compound & symmetry & case & functional & remark & result \\
\hline
ordered Cd₀.₅Zn₀.₅SnSb₂ & Ama2, no. 40 & - & r2SCAN meta-GGA & - & density of states within about 0.4 eV of the Fermi level 0.137 states/eV per atom \\
Ti₄P₃ & I4̄3d, no. 220 & point defect v_P×, 28-atom supercell, P-rich conditions & SevenNet-0 (machine-learned potential) & - & defect formation energy 2.69 eV \\
chalcopyrite CuAlS₂ & - & point defect Sb_Cu, site fraction 1/10 & r2SCAN meta-GGA & - & substitution energy 3.47 eV \\
ordered Hf₀.₅Ti₁.₅Pd & P4mm, no. 99 & - & r2SCAN meta-GGA & - & density of states within about 0.4 eV of the Fermi level 0.693 states/eV per atom \\
Mn2AuN & R-3m & - & WC & - & net moment 1.15 μB/atom \\
YFe₄Ge₂ & - & (100)-cut slab, roughly 7 Å in thickness, outermost Ge sites occupied by Pb & AM05 & - & calculated band gap 0.00 eV \\
Ni₂Mo₃O₈ & P6₃mc, no. 186 & point defect H_O (next to 2 Mo and 2 Ni), site fraction 1/16 & r2SCAN meta-GGA & doubtful: the cells may differ in a second way, such as a distortion that only some of them made, so their differences needn't come from the stated change & lattice constant a 5.718 Å; lattice constant c 10.03 Å; mean distance from the doped site to its 4 nearest neighbours 1.964 Å; change in volume per atom 1.391 % \\
Ti₁₂Cu₃Ni & I4/mmm, no. 139 & - & r2SCAN meta-GGA & - & density of states within about 0.4 eV of the Fermi level 1.022 states/eV per atom; energy of mixing from Ti3Cu and Ti3Ni in the P4/mmm structure 5.428 meV/atom \\
Sr₂AuCu & P2₁/m, no. 11 & (100) facet, film 11.5 angstroms in thickness & r2SCAN meta-GGA & - & work function 2.95 eV \\
trigonal BaSi₂ & P3̄m1, no. 164 & point defect v_Ba×, simulation box of 27 atoms & DFT (PBEsol) & - & density of states within about 0.4 eV of the Fermi level 0.417 states/eV per atom \\
Mg₂La₃Au₃Sn & Amm2, no. 38 & (010) facet, film 13.1 angstroms in thickness & HISS & - & work function 3.04 eV \\
Ca₂PdNi₃As₄ & P4̄m2, no. 115 & point defect In_Pd, site fraction 1/4 & r2SCAN meta-GGA & - & lattice constant a 4.184 Å; lattice constant c 9.761 Å; mean distance from the doped site to its 4 nearest neighbours 2.629 Å; change in volume per atom 1.536 % \\
Rh2PtIn & P4/mmm & neutral Rh-on-In antisite, 32-atom cell & r2SCAN meta-GGA & - & density of states within about 0.4 eV of the Fermi level 0.900 states/eV per atom \\
Fe₂Al & I4₁/amd, no. 141 & (110) facet, film 3.8 angstroms in thickness & r2SCAN meta-GGA & - & work function 4.09 eV \\
K₂Ag₂GeS₄ & Fddd, no. 70 & point defect Ba_K, site fraction 1/8 & r2SCAN meta-GGA & - & calculated widest gap near the Fermi level 1.576 eV; calculated gap between filled and empty levels 0.000 eV \\
Ta₈Ru & I4/mmm, no. 139 & (110) facet, film 20.7 angstroms in thickness & DFT-LDA & doubtful: it includes the strain energy of another functional's geometry & surface energy 3.07 J/m2 \\
Si₂CGe & Pmc2₁, no. 26 & point defect Ge_Si× (site 3 of 4), 32-atom host supercell, chemical potentials taken from the elemental phases & GAM & doubtful: it includes the strain energy of another functional's geometry & defect formation energy 0.35 eV \\
Y₅ScPt₆ & C2/m, no. 12 & - & HISS & - & density of states within about 0.4 eV of the Fermi level 0.457 states/eV per atom \\
CaSn3S4 & Cmmm & Br substituting for S (next to 2 Ca and 4 Sn), 1 in 16 & DFT (PBEsol) & - & substitution energy 0.57 eV \\
CaGeO3 & R-3 & (11-20) surface, 5.2 Å film & DFT (PBEsol) & - & electron affinity 3.05 eV \\
Zr2PtGeSi & C2/m & - & DFT (PBEsol) & - & energy of formation -1.06 eV/atom \\
MoSi2-type Cr₂Al & - & vanadium atom occupying an Al lattice site, site fraction 1/9 & DFT (PBEsol) & - & substitution energy 0.25 eV \\
Al₇P₅Sb₂ & Cm, no. 8 & - & r2SCAN meta-GGA & - & lattice constant a 6.936 Å; lattice constant b 4.004 Å; lattice constant c 23.13 Å \\
ordered MoS₁.₂₅Se₀.₅Te₀.₂₅ & Pm, no. 6 & nanosheet, 2-layer slab & HSE06+D3 & doubtful & ionization energy 5.12 eV \\